- Cu₂Ni (space group Pnma, No. 62): r2SCAN meta-GGA nearest-neighbour bond length d(Ni–Cu) 2.46 angstrom
- Ta₂La₂CaN₆ (space group I4/mmm, No. 139): r2SCAN meta-GGA energy separation between the two highest valence bands 0.19 eV
- Ag₃Na₃Sb₂ (space group R-3m, No. 166): r²SCAN+rVV10 CBM effective mass 0.24 m0
- PaLi₂RbBr₈ (space group C2/m, No. 12): r²SCAN+rVV10 E_above_hull 97 meV/atom, cohesive energy (E_coh) 3.53 eV atom⁻¹, calculated density 3.62 g/cm3, energy of formation including the spin-orbit interaction -1.638 eV atom⁻¹
- Sr₄As₂Se (space group Fd-3m, No. 227): r²SCAN+rVV10 CBM effective mass 0.37 m0
- Sc₈C₄O (space group R-3m, No. 166): r2SCAN meta-GGA Vzz(O) -0.88 ×10²¹ V/m², (Vxx − Vyy)/Vzz at the O site 0.00, magnitude of e²qQ/h at the O site 0.546 MHz, max. NQR freq. (O) 0.164 MHz
- InRh₂Sc₃ (space group P4/mmm, No. 123): r2SCAN meta-GGA indium 5p occupation number per atom 2.5, mean energy of the filled indium 5p states measured from the Fermi level -2.60 eV
- BiFeSe₃O₉ (space group P2₁2₁2₁, No. 19): r²SCAN+U electron effective mass me* along the c direction 43 m0
- YAgSiS4 (space group P21/m): r2SCAN meta-GGA E_above_hull 56 meV/atom, cohesive energy (E_coh) 4.53 eV atom⁻¹, calculated density 3.70 g/cm3
- CuHfP₂ (space group P4/nmm, No. 129): r2SCAN meta-GGA nearest-neighbour bond length d(Cu–P) 2.42 angstrom, shortest P–P bond length 2.53 angstrom, nearest-neighbour bond length d(Hf–P) 2.68 angstrom
- GdMnSbO6 (space group P312): r²SCAN+U shifted to the HSE06 gap long-wavelength limit of the optical refractive index n∞ 2.08, ε∞ 4.32, n at 589 nm 2.14, optical birefringence (λ → ∞) 0.089, birefringence (λ = 589 nm) 0.102, νd 24
- NbSrSbO₆ (space group P-31c, No. 163): HSE06 hybrid DFT calculated smallest valence-to-conduction band separation at the same k-point 4.53 eV, calculated E_gap with SO coupling 4.43 eV, calculated Eg^dir (with SOC) 4.51 eV
- Ga₃Mn₅Ge₂ (space group Cmcm, No. 63): r2SCAN meta-GGA orbital-resolved DOS at EF for Mn 3d (eV⁻¹ per Mn atom) 0.85, orbital-resolved DOS at EF for Ga 4s (eV⁻¹ per Ga atom) 0.046, orbital-resolved DOS at EF for Ga 4p (eV⁻¹ per Ga atom) 0.29, orbital-resolved DOS at EF for Ge 4s (eV⁻¹ per Ge atom) 0.044, orbital-resolved DOS at EF for Ge 4p (eV⁻¹ per Ge atom) 0.25
- CeNaS₂ (space group R-3m, No. 166): r2SCAN meta-GGA Vzz(Na) -0.011 ×10²¹ V/m², (Vxx − Vyy)/Vzz at the Na site 0.00, magnitude of e²qQ/h at the Na site 0.028 MHz, max. NQR freq. (Na) 0.014 MHz, Vzz(S) 0.085 ×10²¹ V/m², (Vxx − Vyy)/Vzz at the S site 0.00
- Ga₂Y₅Ge (space group I4/mcm, No. 140): r2SCAN meta-GGA bandwidth of hyperbolic dispersion 0.00 eV, average imaginary part of the interband relative permittivity (800–2500 nm) 32
- CuK₂Cs₃P₂ (space group R-3m, No. 166): r²SCAN+rVV10 cesium 5p occupation number per atom 5.9, VBM-referenced center of mass of the occupied Cs 5p partial DOS -10.09 eV, potassium 3p occupation number per atom 6.0, VBM-referenced center of mass of the occupied K 3p partial DOS -15.11 eV, copper 3d occupation number per atom 9.8, VBM-referenced center of mass of the occupied Cu 3d partial DOS -2.02 eV